Rb3Lu(PO4)2 (P-3m1) was studied in r2SCAN, where its cell volume per atom equals 15.9 A^3/atom.
Within anisotropic Eliashberg theory in PBEsol, Ti2CH (P3m1) is found to have a critical temperature within the anisotropic Migdal–Eliashberg formalism of 0.3 K.
LiMg3In2 (P4/mmm) was studied in phonons alone in PBEsol, at 300 K, where its electron mean free path at 300 K equals 14.8 nm.
Ca2CdAs2 (Cmc2_1) was studied in r2SCAN, where its ε_inf equals 9.19, its lowest optical phonon frequency at Γ equals 71 cm⁻¹, its highest zone-centre vibrational frequency including the LO shift equals 248 cm⁻¹ and its average frequency of the IR-active modes equals 138 cm⁻¹.
TlC2O2 (C2/m) was studied in r2SCAN, where its cell volume per atom equals 16.6 A^3/atom.
Within r2SCAN, Hf2Ta3Se2 (I4/mmm) is found to have a root-mean-square Fermi speed ⟨v_F²⟩^(1/2) of 4.15 10⁵ m/s and a mean in-plane plasma energy ħω_p from r²SCAN of 4.54 eV.
Within r2SCAN, Na3Ti2TcO9 (P2_1/c) is found to have a calculated density of 4.14 g/cm3 and an atomisation energy per atom of 5.34 eV per atom.
Within r2SCAN+rVV10, AgCd2GaTe4 (I-42m) is found to have a magnetic moment per atom of 0.00 μ_B/atom.
Within r2SCAN, Mg3InSb3 (C222_1) is found to have a calculated band gap of 0.77 eV.
Within r2SCAN+rVV10, Na3RhSn4 (P4/mmm) is found to have a magnetic moment per atom of 0.00 μ_B/atom.
Within r2SCAN+rVV10, KWOF5 (Cm) is found to have a cell volume per atom of 14.7 A^3/atom.
Zr3P2Te (P6_3/mmc) was studied in r2SCAN, where its calculated density equals 6.27 g/cm3, its formation energy with respect to competing phases equals 74 meV/atom, its atomisation energy per atom equals 5.71 eV per atom and its DOS(EF) equals 0.68 per eV per atom.